Calculated properties

| compound | space group | system | theory | result | expt. |
|---|---|---|---|---|---|
| Pb₂STe | #6 | - | HSE06 | calculated bandgap energy 0.91 eV | - |
| zinc-blende AlAs | - | - | PBE0 | calculated bandgap energy 2.96 eV | band gap 2.15 eV (300 K) |
| Li3PSe2S2 | Fmm2 | 1 + 1 superlattice | PBE | formation energy -0.85 eV atom⁻¹ | - |
| AlGaAs2 | P3m1 | 1 + 1 superlattice | PBEsol | mass density 4.451 g/cc; mean nearest-neighbor separation 2.460 Å; a 4.011 Å; c 6.600 Å; average distance from Ga to its 4 nearest neighbors 2.466 Å; average distance from Al to its 4 nearest neighbors 2.459 Å | - |
| InGaS2 | - | sheet | PBE+D3(BJ) | formation energy -0.57 eV atom⁻¹ | - |
| MoTe2 | - | sheet | PBE+D3(BJ) | calculated lowest direct bandgap 1.194 eV | - |
| BaSrTi₂O₆ | #99 | 2 + 2 superlattice | PBEsol | electron band mass 0.62 m₀ | - |
| HfZrCl₈ | #2 | 2 + 2 superlattice | HSE06@PBE | calculated bandgap energy 5.22 eV | - |